Computed values

amorphous In-Ga-Zn oxide (In:Ga:Zn = 2:3:1), Ga atom (bonded to 4 O; 3.11 Å from the defect) at interstitial H (charge -1; as H on metal; nearest metals In at 1.7 Å, In at 3.0 Å, Ga at 3.1 Å, Ga at 3.3 Å and Ga at 3.6 Å); DFT-r2SCAN (remark: not checked against measurements; a learned potential made the glass; usually not the lowest form at this charge; without the cell's charged background, about 0.2 eV higher per unit of positive charge; with the core hole its sign may differ); Ga 1s binding energy shift in the initial-state approximation, relative to the Ga mean in the pristine film: -0.10 eV; initial-state Ga 1s core-level binding energy shift relative to the same atom in the defect-free structure: -0.14 eV
amorphous InGaZnO4 (cooled at 270 K/ps), Ga atom (with a share of the trapped electrons; neighbours O at 1.85 and 1.87 Å; H at 1.68 Å; nearest metal In at 2.62 Å; 1.59 Å from the defect) at an O vacancy with one H 2.7 Å away (charge -1; as H on metal; the missing O was bonded to 1 In, 1 Ga and 1 Zn; the metals nearest to the vacant site are In at 1.3 Å, Ga at 1.6 Å, Zn at 2.7 Å, In at 3.1 Å and Ga at 3.4 Å); DFT-r2SCAN (remark: not checked against measurements; a learned potential made the glass; metals trap two of the electrons, and in HSE06 such forms are almost never as stable as charge +1; without the cell's charged background, about 0.2 eV higher per unit of positive charge; with the core hole its sign may differ); Ga 1s binding energy shift in the initial-state approximation, relative to the Ga mean in the pristine film: 0.40 eV; initial-state Ga 1s core-level binding energy shift relative to the same atom in the defect-free structure: 0.56 eV